Simulation summary

With DFT-HSE06, we obtain for a boron interstitial defect (B_i) in 4H-silicon carbide (4H polytype, charge +2, spin 1/2, about C3v symmetry, nucleus: C with 4 Si at 1.87 to 1.89 Å, 2.92 Å from the atom with the most spin, mean of 3 alike) a ¹³C isotropic hyperfine parameter a_iso of 5.19 MHz, a dipolar ¹³C hyperfine coupling constant T (A∥ = a_iso + 2T) of 1.43 MHz, a Voronoi spin population of the atom of 0.013 electrons, a spin-up minus spin-down s occupation in the atom's PAW sphere of 0.001 electrons and a spin-up minus spin-down p occupation in the atom's PAW sphere of 0.004 electrons.
With DD-PBE0 on HSE06 geometries, we obtain for the carbon–carbon complex (C_i–C_i) in diamond cubic silicon (No. 227) (charge -1, spin 1/2, about Cs symmetry, nucleus: C with 3 Si at 1.77 to 1.81 Å, part of the defect, 2.66 Å from the atom with the most spin) a ¹³C isotropic hyperfine parameter a_iso of -1.40 MHz, a dipolar ¹³C hyperfine coupling constant T (A∥ = a_iso + 2T) of -0.27 MHz and a Voronoi spin population of the atom of 0.001 electrons.
Calculations on C on Al's site in wurtzite AlN (P63mc) (charge 0, spin 1/2, about Cs symmetry, nucleus: C with 3 N at 1.48 to 1.49 Å, part of the defect and with the most spin) with DFT-HSE06 yield a ¹³C isotropic hyperfine parameter a_iso of 122 MHz, a dipolar ¹³C hyperfine coupling constant T (A∥ = a_iso + 2T) of 75.3 MHz, a Voronoi spin population of the atom of 0.640 electrons, a spin-up minus spin-down s occupation in the atom's PAW sphere of 0.031 electrons and a spin-up minus spin-down p occupation in the atom's PAW sphere of 0.392 electrons.
Calculations on N on C's site next to a vacancy of C in C (Fd-3m) (charge -2, spin 1/2, about Cs symmetry, nucleus: C with 4 C at 1.51 to 1.56 Å, 1.51 Å from the atom with the most spin, mean of 2 alike) with DD-PBE0 on HSE06 geometries yield a ¹³C isotropic hyperfine parameter a_iso of -8.34 MHz, a dipolar ¹³C hyperfine coupling constant T (A∥ = a_iso + 2T) of 1.72 MHz and a Voronoi spin population of the atom of 0.007 electrons.
Calculations on C on Si's site next to Ge on Si's site in α-quartz SiO2 (P3221) (charge +1, spin 1/2, about C1 symmetry, nucleus: C with 3 O at 1.27 to 1.28 Å, part of the defect, 2.48 Å from the atom with the most spin) with PBEsol on HSE06 geometries yield a ¹³C isotropic hyperfine parameter a_iso of -0.11 MHz, a dipolar ¹³C hyperfine coupling constant T (A∥ = a_iso + 2T) of 0.90 MHz and a Voronoi spin population of the atom of -0.002 electrons.
Calculations on the carbon–vacancy complex (C_O–v_O) in HZO (No. 7) (polar orthorhombic phase, Hf and Zr in alternate (001) planes, charge +3, spin 1/2, on the O site with 1 Hf and 2 Zr at a mean 2.11 Å and the O site with 2 Hf and 1 Zr at a mean 2.11 Å, about C1 symmetry, nucleus: C with 1 O at 1.40 Å, 2 Hf at 2.19 to 2.42 Å and 1 Zr at 2.27 Å, part of the defect and with the most spin) with r2SCAN on HSE06 geometries (remark: in a test radical the isotropic part was over 25% off the all-electron value) yield a ¹³C isotropic hyperfine parameter a_iso of 120 MHz and a dipolar ¹³C hyperfine coupling constant T (A∥ = a_iso + 2T) of 65.8 MHz.
Calculations on the carbon–vacancy complex (C_Al–v_Al) in α-aluminum oxide (No. 167) (charge 0, spin 1, about C1 symmetry, nucleus: C with 3 O at 1.28 to 1.29 Å, part of the defect, 6.52 Å from the atom with the most spin) with DD-PBE0 on HSE06 geometries (remark: the ground state is unsure) yield a ¹³C isotropic hyperfine parameter a_iso of 0.01 MHz, a dipolar ¹³C hyperfine coupling constant T (A∥ = a_iso + 2T) of 0.38 MHz and a Voronoi spin population of the atom of 0.000 electrons.
Calculations on carbon on the oxygen site (C_O) in β-gallium(III) oxide (charge +3, spin 1/2, on the O site with 3 Ga at a mean 1.91 Å, about C1 symmetry, nucleus: C with 2 O at 1.37 to 1.40 Å and 1 Ga at 2.01 Å, part of the defect and with the most spin) with r2SCAN on HSE06 geometries (remark: this charge is never the stable one; in a test radical the isotropic part was over 25% off the all-electron value) yield a ¹³C isotropic hyperfine parameter a_iso of 187 MHz and a dipolar ¹³C hyperfine coupling constant T (A∥ = a_iso + 2T) of 72.5 MHz.
With r2SCAN on HSE06 geometries, we obtain for the carbon–vacancy complex (C_Si–v_N) in β-silicon nitride (charge -2, spin 1/2, on the N site with 3 Si at a mean 1.74 Å, about C1 symmetry, nucleus: C with 2 N at 1.45 to 1.47 Å and 1 Si at 1.97 Å, part of the defect and with the most spin) (remark: in a test radical the isotropic part was over 25% off the all-electron value) a ¹³C isotropic hyperfine parameter a_iso of 260 MHz and a dipolar ¹³C hyperfine coupling constant T (A∥ = a_iso + 2T) of 76.6 MHz.
Calculations on carbon on the oxygen site (C_O) in magnesium oxide (No. 225) (charge -1, spin 1/2, about D3d symmetry, nucleus: C with 6 Mg at 2.11 Å, part of the defect and with the most spin) with DFT-HSE06 yield a ¹³C isotropic hyperfine parameter a_iso of 13.4 MHz, a dipolar ¹³C hyperfine coupling constant T (A∥ = a_iso + 2T) of 61.1 MHz, a Voronoi spin population of the atom of 0.697 electrons, a spin-up minus spin-down s occupation in the atom's PAW sphere of 0.014 electrons and a spin-up minus spin-down p occupation in the atom's PAW sphere of 0.348 electrons.